Calculated properties

With r²SCAN+rVV10, we obtain for the reaction Ge-O-H* + TiCl4 → Ge-O-TiCl3* + HCl (next cycle's ligand exchange; following O-H* + GeCl4 → O-GeCl3* + HCl and then O-GeCl3* + H2O → O-GeCl2(OH)* + HCl and then O-GeCl2(OH)* + H2O → O-GeCl(OH)2* + HCl and then O-GeCl(OH)2* + H2O → O-Ge(OH)3* + HCl; the grafted Ge is bonded to one O of the surface) on low-cristobalite SiO2(101) carrying 4.9 single (Q³) SiOH groups per 100 Å² (1.63 nm² cell) a ZPE contribution to E_a (from the adsorbed state) of -0.17 eV, a ZPE contribution to the barrier height measured from the separated reactants of -0.15 eV, a zero-point vibrational energy (ZPVE) correction to the adsorption energy prior to reaction of 0.02 eV and a zero-point energy correction to the reaction energy (separated reactants to separated products) of -0.14 eV.